Computed values

At the optB86b-vdW on r²SCAN geometries level, Pd on N's site in Ti2N in P42/mnm (remark: not checked against measurements) shows a heat of solution of palladium (references: bulk Pd, N2) of 7.22 eV.

At the DD-r²SCAN level, C on Si's site next to F on O's site in α-quartz SiO2 in P3221 (net spin 1 μB at charge 0 and 0 μB at charge -1, in a metastable form at charge -1) (remark: it has rearranged away from the named sites; such values missed their lab check) shows a photon energy of vertical emission on electron capture at charge 0, if radiative of 0.11 eV, a vertical optical ionization energy, electron to the conduction band, initial charge state -1 of 4.22 eV, a vertical luminescence energy for valence-band hole capture, initial defect charge -1 of 6.36 eV and a vertical hole photoionization energy of the defect in charge state 0 of 10.47 eV.

At the PBEsol on HSE06 geometries level, the complex formed by a Mg vacancy defect and Al at the Mg position in magnesium oxide (MgO) (charge state 0, total spin 1/2, point group approx. Cs) (remark: HSE06, which gave the structure, may spread the hole too far; its structure isn't quite that of the measured centre) shows a summed spin population Σρ(Al) of 0.00 electrons, a summed spin population Σρ(Mg) of -0.01 electrons and a summed spin population Σρ(O) of 1.01 electrons.

At the PBE0-D3(BJ)//ωB97X-D3(BJ) level, gaseous PH2(hmds) (name: (bis(trimethylsilyl)amino)phosphine) (remark: not checked against measurements; the ion is at best metastable) shows an adiabatic EA (anion relaxes to weakly associated fragments) of -0.35 eV and a negative-ion vertical detachment energy (ion made up of loosely held fragments) of 2.20 eV.

At the HSE06 ΔSCF on r²SCAN geometries level, an In atom (with a share of the trapped electrons; neighbours O at 2.08, 2.17, 2.23 and 2.39 Å; nearest metal In at 2.96 Å; 3.98 Å from the defect) at an O vacancy holding one H (charge -1; as H on metal; the missing O was bonded to 4 Zn; nearest metals Zn at 1.8 Å, Zn at 1.9 Å, Zn at 2.1 Å, Zn at 2.1 Å and Ga at 3.5 Å) in amorphous multicomponent oxide with In, Ga and Zn cations in a mole ratio of 5:1:6 (remark: not checked against measurements; a learned potential made the glass; it may ionize in a larger cell; metals trap two of the electrons, and in HSE06 such forms are almost never as stable as charge +1; without the cell's charged background, about 0.2 eV higher per unit of positive charge) shows an In 3d core-level shift (CLS) from the mean In binding energy in the pristine film of -1.07 eV.

At the harmonic transition-state theory on optB88-vdW//rev-vdW-DF2 level, the elementary step *N2H4 → 2 *NH2 on Ru(0001) in the presence of 2.0 preadsorbed CH2CHCHCH2 species per nm² (slab cell with a surface area of 1.02 nm²) (remark: the same calculation in rev-vdW-DF2 missed its lab check on clean surfaces' barriers) shows a log10 of the rate constant of the forward reaction in s⁻¹ at 200 °C of 10.3, a log10 of the rate constant of the forward reaction in s⁻¹ at 300 °C of 10.8, a log10 of the rate constant of the forward reaction in s⁻¹ at 400 °C of 11.1 and a log10 kb (s⁻¹ per site, unit coverages) at 300 °C of -6.8.

At the r²SCAN+rVV10 on r²SCAN geometries level, the recoil ejection of SiCl from the surface of (OH + H)/Si(100)-(2×1) (one pair per dimer, all OH on one side of the row, then OH → Cl at 0.8 nm⁻²) (SiCl with 3 Si-Si bonds to the surface given a translational kick straight out along the normal, its Si starting 2.10 Å under the highest atom, in a 1.18 nm² cell at 0 K) (remark: the same calculation in r2SCAN missed its lab check on differences between elements' cohesive energies) shows an energy cost of removing a neutral SiCl group with both fragment and surface held rigid of 6.62 eV.

According to HSE06 hybrid DFT, a vacant O site with H and F introduced, near the interface of amorphous SiO2 on amorphous InGaZnO4 (1.2 angstroms inside the InGaZnO4 (amorphous) from interface 2) (remark: one site in one model; includes a wider rearrangement of the stack; a lower structure may be missing; not checked against measurements) has a H + F binding energy vs. free atoms, positive when bound, at fixed charge state +2 of 8.29 eV, an E_bind (free H and F atom reference, >0 = bound), EF = E_VBM of amorphous InGaZnO4 of 8.29 eV and an E_bind (positive = bound) referenced to single H and F atoms in vacuum, EF = (E_VBM + E_CBM)/2 of a-InGaZnO4 of 8.29 eV.